DFT results

* Mn$_2$Fe$_3$Ni$_5$ in P2/m, #10: DFT (PBEsol) spin polarization P close to the Fermi level 12.83 %, largest atomic spin magnetic moment 2.529 μ_B
* (110)-oriented Co$_4$CuGa$_5$ surface in P4/mmm, #123, 4.0 Å film: hybrid DFT (HSE06) (remark: doubtful) spin polarization P close to the Fermi level 8.95 %
* FePdP in P4/nmm, (100) surface, 7.2 Å film: hybrid DFT (HSE06) (remark: doubtful) spin polarization P close to the Fermi level -17.09 %
* VCoPt$_{14}$ in P4/mmm, #123, Co$_\text{Pt}^{0}$ center (site 3 of 5), 32-atom cell: DFT (r2SCAN) spin polarization P close to the Fermi level 2.48 %, largest atomic spin magnetic moment 2.322 μ_B
* Hf$_3$Te$_2$ in I4/mmm, #139, Fe$_\text{Hf}$ center (13-fold site), 1 in 15: r2SCAN+rVV10 spin polarization P close to the Fermi level 3.48 %
* L10 NiPt in P4/mmm, Cd substituting for Pt, 6.25% Cd: DFT (PBEsol) (remark: doubtful) spin polarization P close to the Fermi level -32.21 %, net magnetic moment of the simulation cell (spin only) 14.77 μ_B, largest atomic spin magnetic moment 0.660 μ_B
* (110)-oriented CoPdNi$_2$ surface in P4/mmm, #123, 3.6 Å film: vdW-DF2 (remark: doubtful) spin polarization P close to the Fermi level -73.55 %
* Ta$_3$Ru$_4$Al in R$\bar{3}$m, #166, Mn$_\text{Ta}$ center (8-fold site), 1 in 12: hybrid DFT (HSE06) (remark: doubtful) spin polarization P close to the Fermi level 14.60 %, net magnetic moment of the simulation cell (spin only) 4.292 μ_B
* Co$_2$FeSi in Fm$\bar{3}$m, #225: DFT (r2SCAN) (remark: doubtful) spin polarization P close to the Fermi level -20.57 %
* Hf2Zr2Co2In5 in P2/m, neutral Co-on-In antisite (next to 1 Co, 4 Hf, 5 In and 2 Zr), 33-atom cell: HISS spin polarization P close to the Fermi level 24.41 %, net magnetic moment of the simulation cell (spin only) 7.399 μ_B, largest atomic spin magnetic moment 2.001 μ_B
* IrCo, (010)-oriented film, about 8 Å thick ({0001} on the underlying hexagonal axes), with Ru for the outermost Co: hybrid DFT (HSE06) spin polarization P close to the Fermi level 19.92 %
* ZrIrCoZn in F$\bar{4}$3m, #216, Pt$_\text{Ir}$ center, 1 in 8: DFT (r2SCAN) spin polarization P close to the Fermi level -8.34 %, largest atomic spin magnetic moment 1.108 μ_B
* CrPt$_4$Cu$_3$ in C2/m, #12: hybrid DFT (HSE06) (remark: doubtful: the average over energy may be far from the value at the Fermi level itself, and can even change the other way) spin polarization P close to the Fermi level 14.25 %
* infinite-layer SrCuO$_2$ in P4/mmm, #123, Ni$_\text{Cu}$ center, 1 in 8: DFT (PBEsol) (remark: doubtful) spin polarization P close to the Fermi level -18.57 %, net magnetic moment of the simulation cell (spin only) 0.935 μ_B
* TiBiSe2 in P-6m2: BEEF-vdW (remark: doubtful) spin polarization P close to the Fermi level 11.10 %
* (110)-oriented VSnS$_4$ surface in Imma, #74, 7.4 Å film: hybrid DFT (HSE06) (remark: doubtful) spin polarization P close to the Fermi level 3.48 %
* ErRu2Si2(100) surface in I4/mmm, film thickness 6.2 Å: DFT (PBEsol) spin polarization P close to the Fermi level -64.02 %, largest atomic spin magnetic moment 2.585 μ_B
* (001)-oriented CoCr$_2$Se$_4$ surface in C2/m, #12, 5.4 Å film: DFT (PBEsol) (remark: doubtful: the cells may differ in a second way, such as a distortion that only some of them made, so their differences needn't come from the stated change) spin polarization P close to the Fermi level 6.43 %, largest atomic spin magnetic moment 1.092 μ_B
* ScIrCoIn in F$\bar{4}$3m, #216, Hf$_\text{Sc}$ center, 1 in 8: HISS (remark: doubtful) spin polarization P close to the Fermi level -12.38 %, net magnetic moment of the simulation cell (spin only) 7.349 μ_B, largest atomic spin magnetic moment 1.751 μ_B
* (10$\bar{1}$0)-oriented CoIn surface in P6/mmm, #191, 10.4 Å film: DFT (PBEsol) (remark: doubtful) spin polarization P close to the Fermi level -53.03 %
* alpha′-Ag3In in Pm-3m, Cr substituting for Ag, 1 in 24: DFT (r2SCAN) spin polarization P close to the Fermi level 0.72 %, largest atomic spin magnetic moment 4.075 μ_B
* CaMnSb$_2$ in P4/nmm, #129: TASK (remark: not the ground state) spin polarization P close to the Fermi level -26.53 %, largest atomic spin magnetic moment 4.416 μ_B
* NdVO4 in I41/amd, P substituting for V, 1 in 6: DFT (PBEsol) spin polarization P close to the Fermi level 99.99 %, net magnetic moment of the simulation cell (spin only) 18 μ_B, largest atomic spin magnetic moment 2.884 μ_B
* (10$\bar{1}$1)-oriented Mn$_3$Sn$_2$ surface in R$\bar{3}$m, #166, 17.8 Å film: DFT (PBEsol) (remark: not the ground state; doubtful: the cells may be in different spin or electronic states, so their differences needn't come from the stated change) spin polarization P close to the Fermi level 34.40 %, largest atomic spin magnetic moment 2.049 μ_B
* cubic perovskite BaNbO$_3$, Mo$_\text{Nb}$ center, 1 in 8: DFT (r2SCAN) (remark: doubtful) spin polarization P close to the Fermi level -26.76 %, net magnetic moment of the simulation cell (spin only) 0.415 μ_B
* Co8N in Fm-3m, (111) surface, 4.1 Å film: DFT (r2SCAN) (remark: doubtful) spin polarization P close to the Fermi level -85.75 %
* GdPd2In in Fm-3m, (110) surface, 4.8 Å film: hybrid DFT (HSE06) spin polarization P close to the Fermi level 13.46 %, largest atomic spin magnetic moment 7.090 μ_B
* Heusler Co$_2$MnGa in Fm$\bar{3}$m, #225, As$_\text{Co}$ center, 1 in 16: DFT (PBEsol) spin polarization P close to the Fermi level 44.51 %, net magnetic moment of the simulation cell (spin only) 34.09 μ_B, largest atomic spin magnetic moment 2.737 μ_B
* VSe$_5$ in Cmcm, #63: MS-B86bl spin polarization P close to the Fermi level 43.32 %, largest atomic spin magnetic moment 1.262 μ_B
* (001)-oriented Co$_2$Ni surface in I4$_1$/amd, #141, 15.5 Å film: BEEF-vdW (remark: doubtful) spin polarization P close to the Fermi level -79.66 %
* Ra$_2$ScPtO$_6$ in Fm$\bar{3}$m, #225, Ni$_\text{Pt}$ center, 1 in 4: DFT (PBEsol) spin polarization P close to the Fermi level -13.73 %, net magnetic moment of the simulation cell (spin only) 3.2 μ_B, largest atomic spin magnetic moment 0.301 μ_B
* Ce$_6$CoSn$_2$ in P$\bar{6}$2m, #189: optB88-vdW (remark: doubtful) spin polarization P close to the Fermi level 10.14 %, largest atomic spin magnetic moment 0.229 μ_B